Computed values

L12 Ni$_{3}$Cu
functional: DFT-r2SCAN
mean Bader charge (Ni): -0.02 e
mean Bader charge (Cu): 0.05 e

V$_{3}$Ga (vanadium-gallium) [P4/mmm, no. 123]
functional: DFT-r2SCAN
mean Bader charge (V): 0.35 e
mean Bader charge (Ga): -1.04 e

Ni$_{2}$Ir intermetallic [P$\bar{3}$m1, no. 164]
functional: DFT-r2SCAN
mean Bader charge (Ni): 0.14 e
mean Bader charge (Ir): -0.29 e

Y$_{6}$CSe$_{3}$S$_{2}$ [C2/m, no. 12]
functional: DFT-r2SCAN
mean Bader charge (Y): 1.74 e
mean Bader charge (C): -2.49 e
mean Bader charge (Se): -1.51 e
mean Bader charge (S): -1.71 e

C$_{6}$ON$_{4}$ [P2$_{1}$/c, no. 14]
functional: r2SCAN+rVV10
mean Bader charge (C): 0.92 e
mean Bader charge (O): -0.85 e
mean Bader charge (N): -1.17 e

Ba2Bi [I4/mmm]
functional: r2SCAN+rVV10
mean Bader charge (Ba): 0.94 e
mean Bader charge (Bi): -1.89 e

cesium potassium magnesium fluoride (Cs$_{4}$KMg$_{3}$F$_{12}$) [Im$\bar{3}$m, no. 229]
functional: DFT-r2SCAN
mean Bader charge (Cs): 0.92 e
mean Bader charge (K): 0.88 e
mean Bader charge (Mg): 1.80 e
mean Bader charge (F): -0.83 e

radium hafnium tin oxide (Ra$_{2}$HfSnO$_{6}$) [Fm$\bar{3}$m, no. 225]
functional: DFT-r2SCAN
mean Bader charge (Ra): 1.61 e
mean Bader charge (Hf): 2.67 e
mean Bader charge (Sn): 2.54 e
mean Bader charge (O): -1.41 e

CaPd [Cmcm]
functional: DFT-r2SCAN
mean Bader charge (Ca): 1.34 e
mean Bader charge (Pd): -1.34 e

RaTiSi$_{2}$O$_{7}$ [P$\bar{1}$, no. 2]
functional: DFT-r2SCAN
mean Bader charge (Ra): 1.73 e
mean Bader charge (Ti): 2.26 e
mean Bader charge (Si): 3.34 e
mean Bader charge (O): -1.53 e

Rb$_{2}$KAsBr$_{6}$ [Fm$\bar{3}$m, no. 225]
functional: r2SCAN+rVV10
mean Bader charge (Rb): 0.90 e
mean Bader charge (K): 0.81 e
mean Bader charge (As): 1.11 e
mean Bader charge (Br): -0.62 e

Rb2KHgF6 [P-1]
functional: DFT-r2SCAN
mean Bader charge (Rb): 0.91 e
mean Bader charge (K): 0.89 e
mean Bader charge (Hg): 1.59 e
mean Bader charge (F): -0.72 e

NbRhPt2 [P4/mmm]
functional: DFT-r2SCAN
mean Bader charge (Nb): 1.65 e
mean Bader charge (Rh): -0.29 e
mean Bader charge (Pt): -0.68 e

HfTa5C5 [C2/m]
functional: DFT-r2SCAN
mean Bader charge (Hf): 2.03 e
mean Bader charge (Ta): 1.63 e
mean Bader charge (C): -2.03 e

FrPtAtO$_{6}$ [P312, no. 149]
functional: DFT-r2SCAN
mean Bader charge (Fr): 0.95 e
mean Bader charge (Pt): 1.75 e
mean Bader charge (At): 3.05 e
mean Bader charge (O): -0.96 e

rubidium magnesium neptunium telluride (RbMgNpTe$_{3}$) [Cmcm, no. 63]
functional: r2SCAN+rVV10
mean Bader charge (Rb): 0.81 e
mean Bader charge (Mg): 1.59 e
mean Bader charge (Np): 1.67 e
mean Bader charge (Te): -1.36 e